Task: estimate the r2SCAN result for the Nb_Ti defect in TiTaW2Mo4 [R-3m] (16.7% Nb doping).
Answer: lattice constant a 4.485 Å, lattice constant c 43.94 Å, mean distance from the doped site to its 8 nearest neighbours 2.745 Å and change in volume per atom 0.290 %